monoclinic ZrO₂, substitutional Cl on the O site complexed with the O vacancy, in its lowest form at each charge | DD-r2SCAN (remark: its two charges lie on unlike sites or axes; not checked against measurements) | (3+/2+) charge transition level above the VBM: 4.16 eV | pressure coefficient of the (+3/+2) transition level relative to the valence band maximum: -46 meV/GPa | pressure coefficient of E_C − ε(+3/+2): 48 meV/GPa
AlOF in the amorphous phase, ligand transfer F* + SiCl4 → Cl* + SiFCl3, which hands Cl to a top Al atom (originally bonded to 4 F and 2 O), 1.39 nm² cell | HSE06-D3(BJ)//r2SCAN+rVV10 (remark: r2SCAN+rVV10 missed its lab check on barriers; a lower path may exist; one site of one small amorphous model; the starting site has a lower form) | activation energy from the adsorbed state: 1.22 eV | E_TS − E_separated reactants: 0.61 eV | energy barrier of the back reaction from the adsorbed products: 1.62 eV | overall energy barrier, desorption included (largest energy rise from any state to any later state): 1.22 eV
near-interface trivalent silicon (two Si back bonds, one O back bond), Al₂O₃ on Si(001), 0.6 Å into the Si from interface 2, the lower (001) face of Si against Al2O3 | HSE (remark: one site in one model) | integrated spin density in charge state -1: 0.00 Bohr magnetons | minimum bond length at the Si atom (Si–O bond), charge state -1: 1.956 Å | intrinsic atomic orbital (IAO) partial charge of Si in charge state -1: 0.13 e
a-In–Ga–Zn–O with cation ratio In:Ga:Zn = 1:1:2, In atom (bonded to 5 O at 2.03 to 2.50 Å), defect-free, quenched sample 1 | r2SCAN with semicore states (remark: such values missed their lab check, which had only other elements; a learned potential made the glass) | ¹¹⁵In quadrupolar coupling constant C_Q: -233 MHz
bare W(110), reaction Hf(MeCp)2Me2 → HfC13H15* + H* + H* + CH3* (in which further bonds part too; Hf(MeCp)2Me2 = dimethylbis(methylcyclopentadienyl)hafnium), 1.13 nm² cell, gas at 10 Pa | transition-state theory on rev-vdW-DF2//r2SCAN+rVV10 (remark: this method missed its lab check on sticking probabilities; a higher saddle may lie on the way; crowded by its periodic images; other bonds change too; with estimated vibrations) | log10 of the reverse rate constant in s⁻¹ at 250 °C: -11.0 | log10 of the reactive sticking probability at 250 °C: 0.0
gaseous Y(EtCp)3⁺, doublet, cation of: tris(ethylcyclopentadienyl)yttrium | ωB97X-D3(BJ) | stockholder (Hirshfeld) charge on Y: 0.49 e | least positive Hirshfeld charge on one ethylcyclopentadienyl ligand: 0.07 e | most positive Hirshfeld charge on one ethylcyclopentadienyl ligand: 0.35 e | Hirshfeld spin population on the Y atom: -0.01 | lowest Hirshfeld spin population on one ethylcyclopentadienyl ligand: 0.14 | highest Hirshfeld spin population on one ethylcyclopentadienyl ligand: 0.71
Ce-substituted HfO₂ (monoclinic, P21/c) with a Ce cation fraction of 3.12%, stress-free, one quasi-random Hf31CeO64 cell | r²SCAN (remark: not checked against measurements) | mean optical dielectric constant: 4.61
C54 TiSi₂ [Fddd], interstitial N (Nᵢ) diffusion, path: the lowest for long-range travel along one line | GGA-PBEsol (remark: not checked against measurements) | migration energy: 0.86 eV
the gas-phase reaction Cu(hfac)2(OH2) → Cu(hfac)2 + H2O, hfac: hexafluoroacetylacetonato | PBE0-D3(BJ) (remark: this method missed its lab check) | enthalpy of bond dissociation at 298 K: 32.9 kJ/mol | ΔS(298 K, 1 bar) for the reaction: 112 J/(mol K)
low-density amorphous InGaZnO₄ (5.24 g/cm³), O atom (neighbours Ga at 1.93 Å (which has 5 O), In at 2.15 Å (4 O), In at 2.19 Å (6 O), In at 2.21 Å (5 O); 3.16 Å from the defect) at an O vacancy (charge +1; the missing O was bonded to 1 In, 1 Ga and 1 Zn; nearest metals In at 2.3 Å, Zn at 2.6 Å, Zn at 2.8 Å, Ga at 2.9 Å and In at 3.1 Å) | LAK on r2SCAN geometries (remark: not checked against measurements; a learned potential made the glass; it may ionize in a larger cell; this form is never the stable one in HSE06) | isotropic hyperfine interaction constant of the ¹⁷O nucleus: -86.0 MHz | smallest-magnitude principal value of the ¹⁷O hyperfine tensor: -78.0 MHz | ¹⁷O hyperfine coupling A_yy (intermediate-magnitude principal value): -78.0 MHz | ¹⁷O HFC tensor principal value of greatest magnitude: -101 MHz
Ru_i in amorphous GeSe₂, charge +1, Fermi level at mid-gap, mean over cells' lowest sites | DD-PBE0 on r2SCAN geometries (remark: not checked against measurements; a learned potential made the glass; the guest binds to a flaw of the glass in some cells; an electronic state is unsure) | solution energy relative to an isolated Ru atom: -5.86 eV
an adatom of W on free-standing monolayer h-BN | r2SCAN+rVV10 (remark: the conduction band edge is a weakly bound state; such values missed their lab check) | (+/0) charge transition level below the CBM: 4.01 eV | (0/-) charge transition level below the CBM: 0.67 eV